Calculated properties

| Compound | Space group | Functional | Energy separation to the next valence band of the same spin [eV] |
|---|---|---|---|
| CrZrNbO6 | P42nm | r²SCAN+U | 0.00 |
| FFeO₃Te | P2₁/c, No. 14 | r²SCAN+U | 0.00 |